DFT results

We ran HSE06 + SOC on Al0.3125Ga0.6875As/GaAs0.8125P0.1875 on GaAs(001) and found that its electron barrier from the first layer into the second is -0.138 eV, its hole barrier from the first layer into the second is -0.120 eV, its calculated first layer's gap is 1.72 eV and its calculated second layer's gap is 1.46 eV.
We ran r2SCAN+rVV10 with HSE06 band edges on a NiAl(110) [Pm-3m] contact on GeTe(11-20) [R3m] (remark: this method failed a lab check: a barrier's change between two metals on one substrate) and found that its electron barrier is 0.556 eV.
We ran r2SCAN+rVV10 on TiRu(110) [Pm-3m] on top of TbAs(100) [Fm-3m], coincidence cell 2 and found that its work of separation is 2.56 J/m², its shortest distance across is 2.52 Å and its contact potential is 0.740 eV.
We ran r2SCAN+rVV10 on ZnTe(100) [F-43m] on top of HgF2(100) [Fm-3m] and found that its work of separation is 1.89 J/m², its shortest distance across is 1.91 Å and its interface dipole is -1.02 eV.